bare monoclinic-phase HfO2 (-111) substrate, surface Hf atom (bonded to 5 O, and to C of the adsorbate; 1.0 Å below the adsorbate-free surface's top heavy atom) beside reacted CF2 (split into CF (on Hf and O) and F (on Hf)), adsorbed at an areal density of 0.76/nm² by r²SCAN ΔSCF on r²SCAN+rVV10 geometries (remark: its lab check passed, but had no case like this; other products may be lower; less sure for a transition metal in a compound) → Hf 4f7/2 core-level shift with respect to the substrate line -0.06 eV, initial-state term of ΔEB(Hf 4f7/2) relative to the substrate line -0.17 eV, Hf 4f7/2 core-level shift from the substrate line (final-state part only) 0.11 eV